First-principles data

- Pt (Fm-3m), interstitial He, under 1 bar of He, if no compound forms: PBEsol on rescaled r2SCAN geometries (remark: not checked against measurements; run without spin, though r2SCAN would give the crystal moments) log₁₀ c_eq (dissolved He atoms per host atom, T = 100 °C) -75.1, log₁₀ c_eq (dissolved He atoms per host atom, T = 400 °C) -44.1, log₁₀ c_eq (dissolved He atoms per host atom, T = 800 °C) -29.7
- CTi (Fm3̄m), He interstitial defect, He_C plus the displaced C atom, 1 bar He atmosphere, compound formation excluded: RPBE on rescaled r2SCAN geometries (remark: not checked against measurements) log₁₀ c_eq (dissolved He atoms per host atom, T = 100 °C) -67.1, log₁₀ c_eq (dissolved He atoms per host atom, T = 400 °C) -39.3, log₁₀ c_eq (dissolved He atoms per host atom, T = 800 °C) -26.4